Simulation summary

Sc3Ru3AsP2 (P-62m) | DFT (r2SCAN) | resistivity times mean free path along worst axis: 75.5 ×10⁻¹⁶ Ω m²
SrAg2PbBr6 (R-3) | r2SCAN+rVV10 shifted to the HSE06 gap | refractive index at long wavelengths: 2.02 | electronic permittivity: 4.07 | refractive index at 589 nm: 2.09 | birefringence at long wavelengths: 0.035 | birefringence at 589 nm: 0.040 | Abbe number: 19